Simulation summary

ordered Sn0.25Ge0.75 (P-4m2) by r2SCAN → imaginary part of the interband dielectric function at 3 eV 18, imaginary part of the interband dielectric function at 5 eV 11
ScBe5 (P6/mmm) by r2SCAN → imaginary part of the interband dielectric function at 0.5 eV 47, imaginary part of the interband dielectric function at 0.75 eV 19, imaginary part of the interband dielectric function at 1 eV 11, imaginary part of the interband dielectric function at 1.25 eV 11, imaginary part of the interband dielectric function at 1.5 eV 12, imaginary part of the interband dielectric function at 2 eV 15
Y8P3Te4S (R-3m) by r2SCAN+rVV10 → imaginary part of the interband dielectric function at 3 eV 5.2, imaginary part of the interband dielectric function at 5 eV 9.5
Ba3Pt2Ag2Zn4 (P-3m1) by r2SCAN → imaginary part of the interband dielectric function at 3 eV 9.7, imaginary part of the interband dielectric function at 5 eV 2.8
GaSn2Bi (R3m) by r2SCAN+rVV10 → imaginary part of the interband dielectric function at 0.5 eV 170, imaginary part of the interband dielectric function at 0.75 eV 100, imaginary part of the interband dielectric function at 1 eV 54, imaginary part of the interband dielectric function at 1.25 eV 37, imaginary part of the interband dielectric function at 1.5 eV 30, imaginary part of the interband dielectric function at 2 eV 21
ScRh4Sn2 (R-3m) by r2SCAN → imaginary part of the interband dielectric function at 0.5 eV 53, imaginary part of the interband dielectric function at 0.75 eV 40, imaginary part of the interband dielectric function at 1 eV 37, imaginary part of the interband dielectric function at 1.25 eV 27, imaginary part of the interband dielectric function at 1.5 eV 24, imaginary part of the interband dielectric function at 2 eV 16
Y4RuIr3 (P4/mmm) by r2SCAN → imaginary part of the interband dielectric function at 0.5 eV 107, imaginary part of the interband dielectric function at 0.75 eV 66, imaginary part of the interband dielectric function at 1 eV 37, imaginary part of the interband dielectric function at 1.25 eV 23, imaginary part of the interband dielectric function at 1.5 eV 14, imaginary part of the interband dielectric function at 2 eV 9.2
Pd2Au7 (P-31m) by r2SCAN → imaginary part of the interband dielectric function at 0.5 eV 13, imaginary part of the interband dielectric function at 0.75 eV 20, imaginary part of the interband dielectric function at 1 eV 16, imaginary part of the interband dielectric function at 1.25 eV 16, imaginary part of the interband dielectric function at 1.5 eV 16, imaginary part of the interband dielectric function at 2 eV 12
La4Sb3O4 (Amm2) by r2SCAN → imaginary part of the interband dielectric function at 3 eV 5.8, imaginary part of the interband dielectric function at 5 eV 5.6
Ca3Mg2Ag3 (P63/mcm) by r2SCAN → imaginary part of the interband dielectric function at 3 eV 4.1, imaginary part of the interband dielectric function at 5 eV 2.9
RhPdP (Pnma) by r2SCAN → imaginary part of the interband dielectric function at 3 eV 16, imaginary part of the interband dielectric function at 5 eV 9.4
V2CrFe (P4/mmm) by r2SCAN → imaginary part of the interband dielectric function at 0.5 eV 35, imaginary part of the interband dielectric function at 0.75 eV 34, imaginary part of the interband dielectric function at 1 eV 36, imaginary part of the interband dielectric function at 1.25 eV 29, imaginary part of the interband dielectric function at 1.5 eV 28, imaginary part of the interband dielectric function at 2 eV 25
Cu2Ag2Au3 (Cmmm) by r2SCAN → imaginary part of the interband dielectric function at 0.5 eV 59, imaginary part of the interband dielectric function at 0.75 eV 27, imaginary part of the interband dielectric function at 1 eV 12, imaginary part of the interband dielectric function at 1.25 eV 6.1, imaginary part of the interband dielectric function at 1.5 eV 4.1, imaginary part of the interband dielectric function at 2 eV 6.9
Sn3SbAs2 (Fmm2) by r2SCAN+rVV10 → imaginary part of the interband dielectric function at 0.5 eV 40, imaginary part of the interband dielectric function at 0.75 eV 12, imaginary part of the interband dielectric function at 1 eV 8.9, imaginary part of the interband dielectric function at 1.25 eV 14, imaginary part of the interband dielectric function at 1.5 eV 24, imaginary part of the interband dielectric function at 2 eV 36
Sr3Pd2Ag7 (R-3m) by r2SCAN → imaginary part of the interband dielectric function at 0.5 eV 75, imaginary part of the interband dielectric function at 0.75 eV 49, imaginary part of the interband dielectric function at 1 eV 31, imaginary part of the interband dielectric function at 1.25 eV 19, imaginary part of the interband dielectric function at 1.5 eV 12, imaginary part of the interband dielectric function at 2 eV 6.7
SrCu8As4 (I4/m) by r2SCAN → imaginary part of the interband dielectric function at 3 eV 13, imaginary part of the interband dielectric function at 5 eV 6.9